Relaxed structures from a DFT study of B on Ga's site next to Cu on Ga's site in GaAs (F-43m)

They can include metastable forms, forms that only their symmetry keeps from distorting, and reference structures, such as a clean host or a free molecule. Many lattices were held, and may come from another functional. Learned potentials proposed many of the starting structures, and made any amorphous part.

A supercell with the defect (108 As, 1 B, 1 Cu and 106 Ga atoms), relaxed in r2SCAN:
216
Lattice="0 0 -17.0037 17.0042 0 0 0 -17.0043 0" pbc="T T T"
Ga 2.823 -14.192 -16.997
Ga 0.003 -11.336 -16.995
Ga 11.344 -11.331 -17.001
Ga 2.828 -8.486 -16.997
Ga 14.206 -8.454 -16.988
Ga 11.338 -5.66 -17.001
Ga 5.61 -5.609 -16.996
Ga 0.069 -5.53 -16.972
Ga 0.019 -0.117 -16.975
As 4.107 -1.583 -15.765
As 1.603 -3.978 -15.722
As 1.405 -15.623 -15.591
As 7.047 -15.624 -15.599
As 12.758 -15.598 -15.587
As 4.242 -12.759 -15.586
As 9.915 -12.759 -15.59
As 15.592 -12.763 -15.586
As 1.414 -9.909 -15.583
As 7.081 -9.917 -15.586
As 12.775 -9.9 -15.588
As 4.25 -7.075 -15.585
As 9.92 -7.082 -15.586
As 15.643 -7 -15.579
As 7.087 -4.252 -15.589
As 12.761 -4.234 -15.592
As 9.918 -1.415 -15.588
As 15.637 -1.513 -15.546
Ga 2.833 -5.557 -14.257
Ga 0 -14.196 -14.172
Ga 5.649 -14.196 -14.181
Ga 11.341 -14.176 -14.176
Ga 2.829 -11.334 -14.172
Ga 8.501 -11.339 -14.178
Ga 14.181 -11.335 -14.172
Ga 0.012 -8.464 -14.168
Ga 5.664 -8.497 -14.171
Ga 11.351 -8.489 -14.173
Ga 8.501 -5.668 -14.168
Ga 14.212 -5.592 -14.154
Cu 0.067 -2.874 -14.244
Ga 5.61 -2.847 -14.23
Ga 11.337 -2.831 -14.17
Ga 2.785 -0.13 -14.238
Ga 14.188 -0.059 -14.219
Ga 8.492 -0.003 -14.176
As 4.22 -15.655 -12.803
As 9.916 -15.588 -12.758
As 15.589 -15.629 -12.773
As 1.414 -12.76 -12.761
As 7.073 -12.76 -12.759
As 12.762 -12.759 -12.757
As 4.243 -9.911 -12.756
As 9.927 -9.918 -12.755
As 15.596 -9.905 -12.76
As 7.089 -7.09 -12.752
As 12.777 -7.052 -12.759
As 1.425 -7.002 -12.8
As 9.917 -4.25 -12.754
As 15.672 -4.137 -12.791
As 1.412 -1.546 -12.783
As 7.048 -1.426 -12.796
As 12.757 -1.42 -12.751
As 4.265 -4.256 -12.748
Ga 2.823 -14.211 -11.373
Ga 14.181 -14.194 -11.351
Ga 2.823 -8.455 -11.372
Ga 16.978 -5.618 -11.362
Ga 8.48 -2.835 -11.357
Ga -0.001 -0.082 -11.389
Ga 5.659 -0.009 -11.354
Ga 8.499 -14.17 -11.343
Ga 0.004 -11.332 -11.343
Ga 5.655 -11.339 -11.343
Ga 11.344 -11.34 -11.341
Ga 8.503 -8.509 -11.337
Ga 14.177 -8.488 -11.342
Ga 5.677 -5.673 -11.335
Ga 11.334 -5.667 -11.334
Ga 14.172 -2.866 -11.347
Ga 2.851 -2.843 -11.325
Ga 11.334 -0.005 -11.342
As 1.411 -15.625 -9.948
As 7.08 -15.589 -9.927
As 12.755 -15.591 -9.921
As 4.238 -12.771 -9.937
As 9.92 -12.752 -9.922
As 15.591 -12.759 -9.929
As 1.421 -9.902 -9.937
As 7.08 -9.923 -9.92
As 12.759 -9.916 -9.925
As 4.251 -7.083 -9.92
As 9.917 -7.088 -9.917
As 15.595 -7.074 -9.924
As 1.425 -4.257 -9.911
As 7.087 -4.252 -9.917
As 12.743 -4.252 -9.908
As 4.265 -1.417 -9.909
As 9.91 -1.42 -9.927
As 15.581 -1.428 -9.917
Ga 5.66 -14.172 -8.511
Ga 11.337 -14.172 -8.506
Ga 17.001 -14.19 -8.519
Ga 2.828 -11.335 -8.512
Ga 8.5 -11.338 -8.506
Ga 14.173 -11.339 -8.509
Ga 0.002 -8.497 -8.508
Ga 5.662 -8.503 -8.502
Ga 11.339 -8.505 -8.505
Ga 2.837 -5.669 -8.495
Ga 8.502 -5.668 -8.497
Ga 14.17 -5.669 -8.502
Ga 0.005 -2.838 -8.505
Ga 5.673 -2.84 -8.495
Ga 11.327 -2.834 -8.491
Ga 2.83 -0.009 -8.506
Ga 8.5 -0.003 -8.507
Ga 14.17 -0.004 -8.499
As 4.248 -15.587 -7.085
As 9.92 -15.587 -7.088
As 15.592 -15.59 -7.079
As 1.419 -12.766 -7.085
As 7.082 -12.753 -7.087
As 12.756 -12.751 -7.087
As 4.244 -9.913 -7.078
As 9.919 -9.918 -7.085
As 15.591 -9.92 -7.088
As 1.419 -7.087 -7.081
As 7.08 -7.083 -7.08
As 12.753 -7.086 -7.082
As 4.254 -4.253 -7.08
As 15.589 -4.25 -7.082
As 9.906 -4.249 -7.069
As 1.417 -1.417 -7.081
As 7.085 -1.416 -7.082
As 12.761 -1.42 -7.073
Ga 8.501 -14.171 -5.671
Ga 14.171 -14.166 -5.666
Ga 5.661 -11.335 -5.669
Ga 11.336 -11.336 -5.668
Ga 17 -11.339 -5.667
Ga 8.499 -8.501 -5.667
Ga 14.17 -8.506 -5.668
Ga 0.002 -5.668 -5.668
Ga 5.664 -5.665 -5.651
Ga 11.336 -5.667 -5.665
Ga 2.837 -2.834 -5.665
Ga 0.005 -0.005 -5.653
Ga 5.666 0 -5.67
Ga 11.339 0 -5.667
Ga 2.827 -14.193 -5.647
Ga 2.832 -8.482 -5.642
Ga 8.478 -2.834 -5.644
Ga 14.197 -2.832 -5.643
As 7.084 -15.584 -4.253
As 12.758 -15.585 -4.25
As 1.418 -4.249 -4.251
As 4.253 -1.415 -4.252
As 9.914 -1.415 -4.254
As 1.428 -15.625 -4.208
As 4.248 -12.752 -4.248
As 9.92 -12.751 -4.25
As 15.593 -12.755 -4.242
As 1.417 -9.914 -4.24
As 7.08 -9.914 -4.247
As 12.755 -9.919 -4.246
As 9.916 -7.082 -4.245
As 15.589 -7.083 -4.249
As 4.239 -7.046 -4.207
As 7.049 -4.243 -4.211
As 12.756 -4.248 -4.248
As 15.63 -1.425 -4.207
Ga 8.503 -17 -2.837
Ga 14.181 -17.002 -2.832
Ga 0 -14.188 -2.823
Ga 5.665 -14.17 -2.835
Ga 11.341 -14.167 -2.83
Ga 2.828 -11.339 -2.824
Ga 8.5 -11.333 -2.832
Ga 14.173 -11.334 -2.825
Ga 5.66 -8.491 -2.827
Ga 11.337 -8.499 -2.829
Ga 17.002 -8.485 -2.817
Ga 8.492 -5.664 -2.827
Ga 14.175 -5.662 -2.831
Ga 2.824 -5.603 -2.773
Ga 0.067 -2.841 -2.77
Ga 5.619 -2.821 -2.781
Ga 11.329 -2.831 -2.84
Ga 2.844 -0.062 -2.775
As 4.251 -15.588 -1.417
As 9.915 -15.582 -1.418
As 15.632 -15.638 -1.403
As 1.415 -12.759 -1.41
As 7.081 -12.75 -1.415
As 12.767 -12.76 -1.409
As 4.246 -9.913 -1.412
As 9.913 -9.909 -1.411
As 15.593 -9.908 -1.405
As 12.76 -7.076 -1.411
As 1.413 -7.049 -1.391
As 7.047 -7.046 -1.407
As 9.919 -4.249 -1.417
As 15.584 -4.232 -1.411
As 7.09 -1.414 -1.421
As 12.736 -1.405 -1.437
As 4.111 -4.092 -1.276
As 1.591 -1.578 -1.256
Ga 11.333 -16.999 -0.004
Ga 8.481 -14.186 -0.001
Ga 14.196 -14.205 0
Ga 5.659 -11.337 0.001
Ga 8.479 -8.482 -0.001
B 2.858 -2.851 -0.021
Ga 8.502 -2.832 0
Ga 14.165 -2.782 -0.007
Ga 5.617 -0.057 -0.017
